Simulation summary

NiFe4(0001) slab (R-3m), 10.0 Å slab by PBEsol (remark: doubtful) → DOS within ~0.2 eV of EF 1.473 states/eV per atom, spin polarisation in the vicinity of the Fermi level -8.84 %, largest on-site spin moment 1.453 μB
Zn3Pt(100) slab (I4/mmm), 5.6 Å slab by r2SCAN (remark: doubtful) → DOS within ~0.2 eV of EF 0.304 states/eV per atom
monoclinic V6C5 (C2/m), (110) surface, 8.4 Å film by vdW-DF2 → DOS within ~0.2 eV of EF 0.715 states/eV per atom
Ni4Co2Zr(101) slab (I4/mmm), 11.0 Å slab by r2SCAN → DOS within ~0.2 eV of EF 0.902 states/eV per atom, spin polarisation in the vicinity of the Fermi level -54.47 %, largest on-site spin moment 1.949 μB
AgLa6Mg5(100) slab (Cmmm), 8.2 Å slab by BEEF-vdW → DOS within ~0.2 eV of EF 1.242 states/eV per atom
IrRhCoCu (P3m1) by r2SCAN → DOS within ~0.2 eV of EF 0.637 states/eV per atom, mean Fermi velocity ⟨vF⟩ 4.925 10⁵ m/s, spin polarisation in the vicinity of the Fermi level -14.65 %, polycrystalline shear modulus in the Voigt-Reuss-Hill approximation 105.1 GPa, VRH-averaged elastic modulus E 275.5 GPa, elastic stiffness constant C11 439.6 GPa
YIr2GaSi (P4/nmm), (100) surface, 8.1 Å film by r2SCAN → DOS within ~0.2 eV of EF 0.588 states/eV per atom
AuPt2Hf(110) slab (P4/mmm), 4.9 Å slab by HSE06 (remark: doubtful) → DOS within ~0.2 eV of EF 0.323 states/eV per atom
Ti3Ru (P4/mmm), (110) surface, 4.3 Å film by HSE03 → DOS within ~0.2 eV of EF 0.921 states/eV per atom
ScHfGe4 (Amm2), (010) surface, 3.8 Å film by r2SCAN → DOS within ~0.2 eV of EF 0.345 states/eV per atom
YLa2Mg(100) slab (I-4m2), 9.9 Å slab by HSE06 → DOS within ~0.2 eV of EF 1.154 states/eV per atom
Al3ZnCo2 (P4/mmm) by PBEsol → DOS within ~0.2 eV of EF 0.481 states/eV per atom, spin polarisation in the vicinity of the Fermi level 19.51 %, largest on-site spin moment 0.288 μB
Zr2O(001) slab (P42/mnm), 8.1 Å slab by r2SCAN → DOS within ~0.2 eV of EF 0.835 states/eV per atom
Ga4Rh(001) slab (P-421c), 9.7 Å slab by HSE12 (remark: doubtful) → DOS within ~0.2 eV of EF 0.171 states/eV per atom
AgCuAl3 (I4mm) by r2SCAN+D4 → DOS within ~0.2 eV of EF 0.319 states/eV per atom
Pt2CoO6(11-20) slab (P-31m), 10.2 Å slab by r2SCAN → DOS within ~0.2 eV of EF 0.358 states/eV per atom, spin polarisation in the vicinity of the Fermi level -77.15 %, largest on-site spin moment 2.772 μB
MoW2Ta(110) slab (P4mm), 9.0 Å slab by SG4 → DOS within ~0.2 eV of EF 0.701 states/eV per atom
BiIn2Te(110) slab (Cmcm), 9.1 Å slab by r2SCAN+SOC → DOS within ~0.2 eV of EF 0.314 states/eV per atom
Pt2ZnSi2 (C2/m), (110) surface, 8.2 Å film by N12 → DOS within ~0.2 eV of EF 0.278 states/eV per atom
NbTaC2(11-20) slab (R3m), 4.6 Å slab by r2SCAN+SOC → DOS within ~0.2 eV of EF 0.478 states/eV per atom
InZnLa6(100) slab (I4/mmm), 10.6 Å slab by PBEsol → DOS within ~0.2 eV of EF 1.188 states/eV per atom
Ru5V4Zr(110) slab (P4/mmm), 4.2 Å slab by r2SCAN+D3(BJ) (remark: doubtful) → DOS within ~0.2 eV of EF 0.998 states/eV per atom
TiWSi2C4(11-20) slab (P3m1), 4.7 Å slab by HSE06 → DOS within ~0.2 eV of EF 0.102 states/eV per atom
CuNiYMg (F-43m) by PBEsol → DOS within ~0.2 eV of EF 0.662 states/eV per atom, mean Fermi velocity ⟨vF⟩ 5.414 10⁵ m/s, polycrystalline shear modulus in the Voigt-Reuss-Hill approximation 28.71 GPa, VRH-averaged elastic modulus E 77.40 GPa, elastic stiffness constant C11 122.5 GPa, elastic stiffness constant C12 66.01 GPa
Al6Cu3Co(11-20) slab (P3m1), 4.1 Å slab by HSE06 → DOS within ~0.2 eV of EF 0.387 states/eV per atom
Zr4GeC2S(11-20) slab (P-6m2), 6.7 Å slab by WC → DOS within ~0.2 eV of EF 0.579 states/eV per atom
Cu2CeSi2(100) slab (I4/mmm), 6.0 Å slab by MS-PBEl → DOS within ~0.2 eV of EF 1.368 states/eV per atom
HfAg, (001) film, about 13 Å thick, with Ta for the outermost Hf by v2-sregTM → DOS within ~0.2 eV of EF 0.824 states/eV per atom
AuAgIn (I4mm), (110) surface, 9.0 Å film by OFR2 (remark: doubtful) → DOS within ~0.2 eV of EF 0.286 states/eV per atom
GaNiV(110) slab (I4mm), 7.5 Å slab by r2SCAN+rVV10 → DOS within ~0.2 eV of EF 0.888 states/eV per atom
VMo2 (C2/m), (001) surface, 8.7 Å film by r2SCAN → DOS within ~0.2 eV of EF 0.722 states/eV per atom
Ti3Ge2(100) slab (P4/mbm), 10.1 Å slab by r2SCAN → DOS within ~0.2 eV of EF 1.009 states/eV per atom